With r2SCAN, we obtain for an O atom (bonded to 1 In, 2 Ga and 1 Zn at 1.88 to 2.34 Å) in amorphous InGaZnO4 cooled from the melt at 270 K/ps (quenched, defect-free, sample ID 5) (remark: such values missed their lab check; a learned potential made the glass) a quadrupole coupling C_Q of ¹⁷O of -3.02 MHz and a field-gradient asymmetry η of 0.56.